Computed values

rhombohedral LaAlO3 in R-3c, Mg on Al's site next to a vacancy of Al, charge -2, atom: O with 1 O at 1.49 Å and 3 La at 2.32 to 3.21 Å, 1.6 Å from the defect | PBEsol ΔSCF on r2SCAN geometries (remark: such values missed their lab check) | core-level O 1s binding-energy shift (relative to the perfect crystal) 1.43 eV
an extra Li atom in amorphous W64B20N16, relaxed from the largest voids, mean over sites | r2SCAN (remark: a learned potential made the glass) | Bader charge of Li (at the easiest hop's saddle) 0.82 e | Bader volume of Li (at the easiest hop's saddle) 2.5 Å³ | magnetic moment of Li (at the easiest hop's saddle) 0 μB | distance from Li to its nearest atom (at the easiest hop's saddle) 1.84 Å
Zn at the (20-21)[1-210] symmetric tilt grain boundary in hcp Ru, sitting substitutionally on Ru positions, solute excess counted as 1.39 solute atoms per nm² | r2SCAN + Landauer transport (remark: this method missed its lab check on pure metals' clean boundaries; may not be converged) | specific resistance added to the clean boundary's 0.087 fΩ m² | specific resistance 0.554 fΩ m² | mean electron reflection probability 45.4 % | Landauer conductance per area 0.8198 ×10¹⁵ S/m²
diamond cubic Si in Fd-3m, C on Si's site next to Te on Si's site, charge +1, spin 1/2, about C3v symmetry, nucleus: Te with 3 Si at 2.58 Å, part of the defect, 2.97 Å from the atom with the most spin | r2SCAN on HSE06 geometries (remark: sensitive to the k-mesh) | net spin on the atom (in its Voronoi cell) 0.050 electrons